Calculated properties

At the RPBE level, ruthenium self-diffusion along the symmetric [1-210] tilt grain boundary on the (20-21) plane in hcp Ru (remark: the same calculation in r2SCAN missed its lab check) shows a migration barrier of the Ru vacancy (along [1-210]) of 1.03 eV, a migration barrier of the Ru vacancy (along [10-1-4]) of 2.21 eV and a migration barrier of the Ru self-interstitial (along [1-210]) of 0.19 eV.